{"formula": "InSb", "sg": "F-43m", "case": "slip by 1/6[11-2] on (111), in the glide set, under 3% compressive strain along the plane's normal, counting the work against that constant stress", "xc": "LDA on r2SCAN geometries", "remark": "not checked against measurements", "unstable stacking fault energy γ_usf with relaxation only normal to the slip plane [mJ/m²]": 1049, "generalized stacking fault energy (GSFE) at the end of the slip path, relaxed only normal to the fault plane [mJ/m²]": 43.2}